## Cu (space group Fm-3m), solute Pd on the (100) surface, unreconstructed, with the step along [011], on the vicinal (9 -1 1) surface with terraces 11.4 Å wide, one Pd per 7.6 Å of step, relative to Pd in place of a top-layer Cu atom in the terrace's middle
r2SCAN+rVV10 on rescaled PBEsol geometries results
remark: not checked against measurements
site energy of the solute embedded in the step edge in place of one copper atom: 0.00 eV
substitutional site energy at a surface-layer Cu position at the step bottom: -0.07 eV
E_site (solute adatom attached to the step, μ_Cu = E_bulk per atom): 0.37 eV
E_site (solute adatom on the terrace, μ_Cu = E_bulk per atom): 0.87 eV

## Ag (space group Fm-3m), zinc on a silver site at a coherent twin boundary (CTB) on (111), relative to the bulk site
PBEsol on rescaled r2SCAN geometries (VASP) results
remark: not checked against measurements
site energy at 0.0 Å from the fault center (hexagonal stacking): -0.015 eV
site energy at 2.4 Å from the fault center (cubic stacking): -0.004 eV